1. TiN(111), with a full layer of NH in the places of the next N versus amorphous SiO2 with 4.1 OH per nm², initial uptake of MoCl5 after the inhibitor (dimethylamino)trimethylsilane (100 Pa; a full layer wherever it stays), precursor partial pressure 10 Pa: transition-state theory on optB88-vdW//r2SCAN+rVV10 (no better than guessing on published processes) (remark: r2SCAN+rVV10 missed its lab check on sticking probabilities; first steps on ideal surfaces, not a film's selectivity; one patch of a glass that a learned potential made; the slab has a lower form; this approach missed its lab check on selectivity) log10 of the uptake rate on NH-covered TiN over that on SiO2 (250 °C) 13.7